Simulation summary

At the r2SCAN+SOC level, InMg2Ba6 (Fmmm) shows a N(E) within ~0.4 eV of EF of 0.998 states/eV per atom.
According to DFT-PBEsol, gold on the manganese site (AuMn) in Heusler GaMnCo2 (site fraction 1/8) has a substitution energy of 1.4 eV.